Relaxed structures from a DFT study of these cases:
- solid Fe(tmeda)(C6H14N3)2 (C6H14N3 has SMILES CC[N-]N=NC(C)(C)C); molecular crystal, an ordered model of a disordered crystal
- gaseous Fe(tmeda)(C6H14N3)2 (C6H14N3 has SMILES CC[N-]N=NC(C)(C)C); an ordered model of a disordered crystal

They can include metastable forms, forms that only their symmetry keeps from distorting, and reference structures, such as a clean host or a free molecule. Many lattices were held, and may come from another functional.

The crystal (FeC18H44N8, net moment 16 μB), relaxed in rev-vdW-DF2 with the lattice free:
{"group": "Pna2_1", "cell": {"a": 17.23, "b": 8.877, "c": 15.814}, "sites": [["C", "4a", 0.0059, 0.1148, 0.6757], ["C", "4a", 0.0217, 0.1986, 0.4204], ["C", "4a", 0.0236, 0.2798, 0.6555], ["C", "4a", 0.0357, 0.7759, 0.5433], ["C", "4a", 0.0465, 0.6766, 0.4645], ["C", "4a", 0.065, 0.7732, 0.3867], ["C", "4a", 0.0674, 0.7015, 0.8181], ["C", "4a", 0.1098, 0.8966, 0.9163], ["C", "4a", 0.1127, 0.5653, 0.48], ["C", "4a", 0.1311, 0.2791, 0.2247], ["C", "4a", 0.1806, 0.3777, 0.1659], ["C", "4a", 0.194, 0.8515, 0.9288], ["C", "4a", 0.2006, 0.8358, 0.0823], ["C", "4a", 0.2102, 0.3416, 0.8763], ["C", "4a", 0.2224, 0.1706, 0.4969], ["C", "4a", 0.2231, 0.2775, 0.1021], ["C", "4a", 0.2325, 0.4109, 0.7912], ["C", "4a", 0.2401, 0.4665, 0.2189], ["Fe", "4a", 0.1001, 0.5828, 0.9994], ["H", "4a", 0.0073, 0.949, 0.1177], ["H", "4a", 0.0145, 0.149, 0.0339], ["H", "4a", 0.0167, 0.8499, 0.3725], ["H", "4a", 0.024, 0.7054, 0.5993], ["H", "4a", 0.0279, 0.1538, 0.4849], ["H", "4a", 0.0324, 0.5985, 0.8127], ["H", "4a", 0.0368, 0.3415, 0.7146], ["H", "4a", 0.0429, 0.1133, 0.3747], ["H", "4a", 0.0445, 0.8941, 0.2183], ["H", "4a", 0.0473, 0.785, 0.7707], ["H", "4a", 0.0561, 0.0606, 0.7065], ["H", "4a", 0.0569, 0.3009, 0.4143], ["H", "4a", 0.0747, 0.7011, 0.3308], ["H", "4a", 0.076, 0.2854, 0.615], ["H", "4a", 0.0877, 0.8453, 0.5557], ["H", "4a", 0.0882, 0.2144, 0.1879], ["H", "4a", 0.0886, 0.9582, 0.9722], ["H", "4a", 0.0977, 0.488, 0.5321], ["H", "4a", 0.0998, 0.3494, 0.2705], ["H", "4a", 0.1046, 0.9754, 0.8621], ["H", "4a", 0.1177, 0.8407, 0.398], ["H", "4a", 0.1243, 0.4987, 0.4225], ["H", "4a", 0.128, 0.6717, 0.8049], ["H", "4a", 0.1468, 0.9017, 0.0866], ["H", "4a", 0.1663, 0.626, 0.4969], ["H", "4a", 0.1682, 0.1987, 0.2594], ["H", "4a", 0.173, 0.2503, 0.4994], ["H", "4a", 0.1812, 0.2162, 0.0623], ["H", "4a", 0.1852, 0.3969, 0.7448], ["H", "4a", 0.1957, 0.221, 0.8679], ["H", "4a", 0.2012, 0.7557, 0.1352], ["H", "4a", 0.2103, 0.5346, 0.2674], ["H", "4a", 0.2146, 0.8575, 0.266], ["H", "4a", 0.2153, 0.7899, 0.873], ["H", "4a", 0.2175, 0.0913, 0.5499], ["H", "4a", 0.2191, 0.8891, 0.7505], ["H", "4a", 0.2195, 0.1068, 0.4374], ["H", "4a", 0.2254, 0.043, 0.679], ["H", "4a", 0.2306, 0.9537, 0.9352], ["H", "4a", 0.2395, 0.8471, 0.4196], ["H", "4a", 0.2397, 0.6955, 0.6354], ["H", "4a", 0.2399, 0.8454, 0.5601], ["H", "4a", 0.2441, 0.5325, 0.7978], ["H", "4a", 0.249, 0.4129, 0.5876], ["N", "4a", 0.0252, 0.4122, 0.9519], ["N", "4a", 0.0402, 0.6453, 0.1119], ["N", "4a", 0.06, 0.7625, 0.9045], ["N", "4a", 0.0778, 0.5501, 0.1609], ["N", "4a", 0.0812, 0.3366, 0.9155], ["N", "4a", 0.1322, 0.4838, 0.1167], ["N", "4a", 0.145, 0.4179, 0.916], ["N", "4a", 0.2031, 0.7508, 0.0024]]}

A free molecule (18 C, 1 Fe, 44 H and 8 N atoms, net moment 4 μB), relaxed in rev-vdW-DF2:
71
pbc="F F F"
H 0.533 -4.605 -2.701
H -0.825 -3.668 -2.035
H 0.29 -4.52 -0.934
H -2.781 3.879 2.45
H -2.571 3.783 0.679
H -3.18 2.376 1.588
H 2.425 0.709 3.883
H 1.848 1.423 2.345
H 0.736 0.472 3.356
H 2.745 -1.854 4.057
H 2.336 -2.864 2.638
H 1.042 -2.051 3.562
H 4.321 -0.413 2.634
H 3.97 -1.488 1.247
H 3.736 0.272 1.091
H 3.106 1.076 -3.265
H 2.754 0.063 -1.83
H 1.527 0.259 -3.103
H 1.912 3.357 -3.536
H 0.72 3.851 -2.296
H 0.351 2.501 -3.406
H 3.707 3.004 -1.737
H 3.33 2.009 -0.301
H 2.53 3.586 -0.52
H 1.09 -2.173 -2.771
H 2.179 -3.021 -1.65
H -0.353 3.61 1.854
H -0.949 2.219 2.787
H -1.622 -3.084 0.15
H -0.683 -2.815 1.628
H -2.436 -3.226 1.748
H -2.26 0.346 2.496
H -1.1 -0.909 3.009
H -2.863 -1.246 3.075
H -0.793 0.298 -3.221
H -1.087 -1.426 -2.871
H -2.37 -0.443 -3.66
H -1.842 2.001 -1.91
H -3.442 1.329 -2.405
H -3.035 1.58 -0.671
H -4.031 -1.677 0.717
H -3.571 0.04 0.681
H -2.665 -2.053 -1.378
H -4.015 -0.92 -1.617
N 1.633 -1.762 0.241
N 0.322 2.393 -0.022
N 0.753 -1.79 -0.741
N -0.588 1.843 0.759
N 1.263 -0.874 1.125
N 0.719 1.514 -0.903
C 0.23 -3.946 -1.872
C -2.474 3.222 1.621
C 1.778 0.547 3.007
C 2.074 -1.948 3.188
C 3.647 -0.583 1.779
C 2.324 0.777 -2.549
C 1.153 2.989 -2.827
C 2.904 2.698 -1.046
C 1.13 -2.711 -1.805
C -1.034 2.742 1.815
C 2.196 -0.724 2.264
C 1.772 2.005 -1.821
C -1.669 -2.675 1.165
C -2.06 -0.733 2.506
C -1.552 -0.433 -2.91
C -2.633 1.286 -1.646
C -3.233 -0.97 0.404
C -3.038 -1.054 -1.105
N -1.976 -1.236 1.128
N -2.052 -0.064 -1.579
Fe -0.305 -0.099 -0.034
